DFT results

The band of the bend of NH bonded to Mo and N (the lower in wavenumber of 2 such; one mode per cell) at the reacting site after the step O-MoCl4* + N2H4 → O-MoCl3(NHNH2)* + HCl (earlier: MoCl5 binds at O-H and loses Cl as HCl) on hydroxylated (101) face of α-cristobalite SiO2 with 4.9 OH nm⁻² present as single silanols (1.6 nm² cell) was studied in r2SCAN+rVV10 (remark: the product may have lower forms), where its share of the assigned vibration in the band equals 79 %. The band of the bend of CH bonded to two C, Ir and Ru (the 2nd highest in wavenumber of 3 such; one mode per cell) at the reacting site after the step Ru(EtCp)2 → C14H17Ru* + H* (Ru(EtCp)2 dissociates at a C-H bond of an ethyl's CH3) on pristine Ir(111) slab (1.0 nm² cell) was studied in r2SCAN+rVV10 (remark: the product may have lower forms), where its share of the assigned vibration in the band equals 58 %. Within r2SCAN+rVV10, the band of the antisymmetric Hf-O stretch of O bonded to two Hf (mixed with the antisymmetric Hf-O stretch of O bonded to three Hf; one mode per cell) at the reacting site after the step O-H* + O-Hf(OH)3* → (O)2Hf(OH)2* + H2O (earlier: HfCl4 binds at O-H and loses Cl as HCl, then H2O replaces the grafted group's Cl with OH, releasing HCl (three times)) on hydroxylated monoclinic HfO2(-111), with 2.3 terminal OH and 2.3 bridging OH per nm² (1.3 nm² cell) (remark: the product may have lower forms; less sure, as it couples to atoms that were held) is found to have a share of the assigned vibration in the band of 54 %. The band of the rock of NH2 bonded to Si (the 2nd highest in wavenumber of 3 such; one mode per cell) at the reacting site before the step N-H* + N-Hf(NH2)3* → (N)2Hf(NH2)2* + NH3 (earlier: HfCl4 binds at N-H and loses Cl as HCl, then NH3 replaces the grafted group's Cl with NH2, releasing HCl (three times)) on β-Si3N4(0001) with 6.0 NH2 and 6.0 NH per nm² (1.5 nm² cell) was studied in r2SCAN+rVV10, where its share of the assigned vibration in the band equals 66 %. The band of the Ga-O stretch of O bonded to Ga, In and Zn (mixed with the Zn-O stretch of O bonded to two Ga and two Zn; one mode per cell) at the reacting site after the step O-H* + ZnEt2 → O-ZnEt* + C2H6 on amorphous InGaZnO4 with 6.9 OH per nm² (1.2 nm² cell) was studied in r2SCAN+rVV10 (remark: one small patch, and a learned potential made the glass; noisy force constants; the product may have lower forms; less sure, as it couples to atoms that were held), where its share of the assigned vibration in the band equals 31 %. Within r2SCAN+rVV10, the band of the rock of CH3 bonded to Si (mixed with the antisymmetric Si-C stretch of CH3 bonded to Si; the 3rd highest in wavenumber of 4 such; one mode per cell) at the reacting site after the step SiMe3Cl → SiMe3* + Cl* on bare α-Al2O3(0001) (1.4 nm² cell) (remark: other bonds also changed, which the equation doesn't show; the product may have lower forms) is found to have a share of the assigned vibration in the band of 53 %. Within r2SCAN+rVV10, the band of the rock of CH3 bonded to N (the higher in wavenumber of 2 such; 4 modes per cell) at the reacting site after the step Hf(NMe2)4 → Hf(NMe2)3* + NMe2* on adsorbate-free AlN(10-10) (0.9 nm² cell) (remark: the product may have lower forms) is found to have a share of the assigned vibration in the band of 72 %. The band of the skeletal bend at C bonded to two C and O (mixed with the Cu-O stretch of O bonded to C and Cu; the 3rd highest in wavenumber of 4 such; one mode per cell) at the reacting site after the step Cu(acac)2 → Cu(acac)* + acac* on bare Ru(0001) (1.0 nm² cell) was studied in r2SCAN+rVV10 (remark: the product may have lower forms), where its share of the assigned vibration in the band equals 29 %. The band of the rock of NH2 bonded to two Mo (mixed with the twist of NH2 bonded to two Mo; the higher in wavenumber of 2 such; one mode per cell) at the reacting site after the step NH3 → NH2* + H* (NH3 dissociates at a bond to H) on Mo(110), with half a layer of O in threefold hollows (2×1) (1.1 nm² cell) was studied in r2SCAN+rVV10 (remark: the product may have lower forms), where its share of the assigned vibration in the band equals 49 %.